At the HSE06 hybrid DFT level, cubic MgZrPdCu (F-43m, no. 216) shows a D(E) averaged from about 0.2 eV below to about 0.2 eV above EF of 0.689 states/eV per atom and a ⟨vF⟩ of 4.596 10⁵ m/s.
According to HSE06 hybrid DFT, trigonal ZrNb2WN4 (P3m1, no. 156) has a D(E) averaged from about 0.2 eV below to about 0.2 eV above EF of 0.321 states/eV per atom.
At the r2SCAN+rVV10 level, the tetragonal WCr8 (110) surface (I4/mmm, no. 139) (18.2 Å slab) shows a D(E) averaged from about 0.2 eV below to about 0.2 eV above EF of 0.752 states/eV per atom.
According to HSE06 hybrid DFT, tetragonal MgTi2Ir2 (P4/mbm, no. 127) has a D(E) averaged from about 0.2 eV below to about 0.2 eV above EF of 0.462 states/eV per atom.
According to r2SCAN+SOC, the monoclinic Ca3Pd2As4 (110) surface (C2/m, no. 12) (8.1 Å slab) has a D(E) averaged from about 0.2 eV below to about 0.2 eV above EF of 0.359 states/eV per atom.
At the HSE06 hybrid DFT level, the trigonal ScAl2Si2 (0001) surface (P-3m1, no. 164) (12.3 Å slab) (remark: doubtful) shows a D(E) averaged from about 0.2 eV below to about 0.2 eV above EF of 0.357 states/eV per atom.
At the DFT (PBEsol) level, the (110) surface of Mo2GeSi3 (P4mm) (4.6 Å film) shows a D(E) averaged from about 0.2 eV below to about 0.2 eV above EF of 0.746 states/eV per atom.
According to HSE06 hybrid DFT, the (010) surface of HfTi3Si4 (Pmc21) (10.1 Å film) has a D(E) averaged from about 0.2 eV below to about 0.2 eV above EF of 0.439 states/eV per atom.
According to DFT-LDA, tetragonal titanium(II) telluride (P4/nmm, no. 129) has a D(E) averaged from about 0.2 eV below to about 0.2 eV above EF of 0.771 states/eV per atom and a ⟨vF⟩ of 2.189 10⁵ m/s.
At the HSE06 hybrid DFT level, the tetragonal V4SiSb2 (101) surface (I4/mcm, no. 140) (10.5 Å slab) shows a D(E) averaged from about 0.2 eV below to about 0.2 eV above EF of 0.486 states/eV per atom.
According to r2SCAN meta-GGA, the rhombohedral HfZr2NbN4 (11-20) surface (R-3m, no. 166) (8.0 Å slab) has a D(E) averaged from about 0.2 eV below to about 0.2 eV above EF of 0.558 states/eV per atom.
According to DFT (PBEsol), the hexagonal AuGa (11-20) surface (P63/mmc, no. 194) (3.8 Å slab) has a D(E) averaged from about 0.2 eV below to about 0.2 eV above EF of 0.482 states/eV per atom.
At the GAM level, tetragonal TiW2CrN2 (P4mm, no. 99) shows a D(E) averaged from about 0.2 eV below to about 0.2 eV above EF of 0.325 states/eV per atom.
At the PBEsol+D3(BJ) level, the hcp metallic silver (10-11) surface (10.9 Å slab) shows a D(E) averaged from about 0.2 eV below to about 0.2 eV above EF of 0.300 states/eV per atom.
At the DFT (PBEsol) level, the (0001) surface of 9R Li (R-3m) (22.3 Å film) shows a D(E) averaged from about 0.2 eV below to about 0.2 eV above EF of 0.509 states/eV per atom.
According to HSE06 hybrid DFT, the monoclinic Ca5Pd2 (001) surface (C2/c, no. 15) (11.3 Å slab) has a D(E) averaged from about 0.2 eV below to about 0.2 eV above EF of 0.526 states/eV per atom.
At the r2SCAN meta-GGA level, a (11-20)-oriented film of LaIrAs2 (thickness t ≈ 10 Å (ordered-cell indices)) shows a D(E) averaged from about 0.2 eV below to about 0.2 eV above EF of 0.430 states/eV per atom.
At the HSE06 hybrid DFT level, the (11-20) surface of Ti2GaC (R-3m) (4.6 Å film) shows a D(E) averaged from about 0.2 eV below to about 0.2 eV above EF of 0.477 states/eV per atom.
At the r2SCAN+SOC level, rhombohedral In4GaTe3Se2 (R-3m, no. 166) (remark: doubtful) shows a D(E) averaged from about 0.2 eV below to about 0.2 eV above EF of 0.449 states/eV per atom.
According to HSE06 hybrid DFT, a (110)-oriented film of CaPdBi (roughly 7 Å in thickness, outermost Ca sites occupied by La) has a D(E) averaged from about 0.2 eV below to about 0.2 eV above EF of 0.511 states/eV per atom.
According to SCAN+rVV10, the monoclinic Hf3Se4 (110) surface (C2/m, no. 12) (13.7 Å slab) has a D(E) averaged from about 0.2 eV below to about 0.2 eV above EF of 0.465 states/eV per atom.
At the DFT (PBEsol) level, the trigonal Y3Ag2Al (10-10) surface (P-3m1, no. 164) (17.5 Å slab) shows a D(E) averaged from about 0.2 eV below to about 0.2 eV above EF of 0.801 states/eV per atom.
At the HSE06 hybrid DFT level, monoclinic CuIn3 (P21/m, no. 11) shows a D(E) averaged from about 0.2 eV below to about 0.2 eV above EF of 0.318 states/eV per atom.
According to HSEsol, tetragonal BaYBi (I4/mmm, no. 139) has a D(E) averaged from about 0.2 eV below to about 0.2 eV above EF of 1.072 states/eV per atom.
At the DFT (PBEsol) level, the trigonal TiMo3Ga2C2 (11-20) surface (P3m1, no. 156) (6.1 Å slab) shows a D(E) averaged from about 0.2 eV below to about 0.2 eV above EF of 0.788 states/eV per atom.
At the HSE06 hybrid DFT level, the tetragonal Pd4Au3Sn (100) surface (I4/mmm, no. 139) (4.2 Å slab) (remark: doubtful) shows a D(E) averaged from about 0.2 eV below to about 0.2 eV above EF of 0.409 states/eV per atom.
According to HSE06 hybrid DFT, tetragonal SrRh2Sn2 (I4/mmm, no. 139) has a D(E) averaged from about 0.2 eV below to about 0.2 eV above EF of 0.281 states/eV per atom.
According to DFT (PBEsol), the tetragonal CaMgAg5 (100) surface (I-4m2, no. 119) (3.5 Å slab) (remark: doubtful) has a D(E) averaged from about 0.2 eV below to about 0.2 eV above EF of 0.359 states/eV per atom.
According to DFT (PBEsol), a (11-20)-oriented film of Fe6Co (approximately 10 Å thick, {321} in cubic notation, with aluminum replacing the outermost iron) has a D(E) averaged from about 0.2 eV below to about 0.2 eV above EF of 0.831 states/eV per atom, a spin polarisation near the Fermi level of -6.46 % and a highest spin magnetic moment among all atomic sites of 2.469 Bohr magnetons.
At the rev-vdW-DF2 level, orthorhombic Ti3Sn shows a D(E) averaged from about 0.2 eV below to about 0.2 eV above EF of 0.981 states/eV per atom.
According to HSEsol, the tetragonal V2MoO6 (001) surface (P42/mnm, no. 136) (12.3 Å slab) has a D(E) averaged from about 0.2 eV below to about 0.2 eV above EF of 0.099 states/eV per atom, a spin polarisation near the Fermi level of 98.23 % and a highest spin magnetic moment among all atomic sites of 1.513 Bohr magnetons.
According to BEEF-vdW, the tetragonal Pt2Au (110) surface (I4/mmm, no. 139) (5.9 Å slab) has a D(E) averaged from about 0.2 eV below to about 0.2 eV above EF of 1.284 states/eV per atom.